Simulation summary

Within r2SCAN+U, Cu3Co4ZrO12 [Immm] is found to have a N(EF) of 0.075 per eV per atom.